First-principles data

With DFT-r2SCAN, we obtain for beta-Si₃N₄ in P6₃/m, no. 176 (relaxed from P63) an energy per atom referenced to the P63/m structure of 0.00 meV/atom.